DFT-PBEsol run on (Ca, F) co-doped rutile TiO2 with 1 Ca replacing Ti and 2 F replacing O in 8 formula units, space group P1, lowest-energy configuration sampled, fully relaxed at zero pressure, a ≤ b in the parent rutile frame (remark: not checked against measurements; undoped rutile TiO2 comes out much too soft; includes local shifts around the defects) finished: mean polar displacement of Ti along a = 0.023 Å, mean polar displacement of Ti along b = 0.023 Å, mean polar displacement of Ti along c = 0.076 Å
DFT (LDA) run on rutile-based superlattice of TiO2 and ZrO2 layered parallel to the (101) plane, layers alternately 1 and 1 cation planes thick, stress-free, space group Pc, axes in the ideal rutile setting (remark: not checked against measurements; undoped rutile TiO2 comes out much too soft) finished: mean polar displacement of Ti along a = 0.112 Å, mean polar displacement of Ti along b = 0.000 Å, mean polar displacement of Ti along c = 0.061 Å
DFT-PBEsol run on TiO2 (rutile phase, 8-f.u. supercell, 1 Ti replaced with Si), (110) layer lattice-matched to IrO2 by in-plane strain, Cm symmetry, axes labeled as in ideal rutile with a no longer than b (remark: not checked against measurements; for one orientation of the dopants; undoped rutile TiO2 comes out much too soft; includes local shifts around the defects) finished: mean polar displacement of Ti along a = 0.026 Å, mean polar displacement of Ti along b = 0.026 Å, mean polar displacement of Ti along c = 0.235 Å
DFT (LDA) run on perovskite CaTiO3 with 1 Ca vacancy and 1 O vacancy in 8 formula units, lowest arrangement found, stress-free, space group Pm, pseudocubic axes a ≤ b ≤ c (remark: not checked against measurements; functionals give different space groups; includes local shifts around the defects) finished: mean polar displacement of Ti along a = 0.029 Å, mean polar displacement of Ti along b = 0.094 Å, mean polar displacement of Ti along c = 0.000 Å